an As dangling bond (backed by one As, one Ga and one In) near the interface of Al2O3 on As-terminated In0.5Ga0.5As(001), 1.3 Å into the In0.5Ga0.5As from interface 1, the upper As-terminated (001) face of In0.5Ga0.5As against Al2O3, total charge 0, reaction: As-H → bare As + H in a nearby bond by RPBE (remark: one path at one site in one model; the bonds that change differ from those named; a higher saddle may be missing; not checked against measurements) → forward activation energy 0.96 eV, back-reaction barrier, E_b,rev 0.62 eV